Computed values

formula  symmetry  system  theory  remark  work function [eV]
Mg6Pd5Sn  Immm  (001) surface, 13.3 Å film  HSE06  -  4.02
ZrTaO4  P21/c, No. 14  (001) surface plane, t_film = 5.3 Å  LDA  doubtful  4.65